First-principles data

A lattice vacancy paired with substitutional Ga in diamond-cubic germanium (lowest-energy configuration for each charge state) was studied in HSE (remark: it may have changed its form), where its strain-induced change in formation energy of the defect in charge state -2 with the Fermi level at the valence band maximum, most favourable orientation, (001) biaxial strain of -2% equals -633 meV.